rev-vdW-DF2 predicts that the band of the O-H stretch of OH bonded to Si (2 modes per cell) at the reacting site before the step O-H* + SiMe3(OMe) → O-SiMe2(OMe)* + CH4 on amorphous SiO2 surface model (OH coverage = 4.1 nm⁻²) (cell area 1.5 nm²) (remark: such values missed their lab check in r2SCAN+rVV10; one small patch, and a learned potential made the glass) has an intensity-weighted ⟨ν̃_harm⟩ of 3718 cm-1.